First-principles data

HfCl4 on the clean rutile GeO2(110) surface, undissociated, 0.93 molecules/nm²
functional: RPBE-D3//r²SCAN+rVV10
remark: not checked against measurements; depends on the slab's thickness
E_ads (negative for stable adsorption): -1.54 eV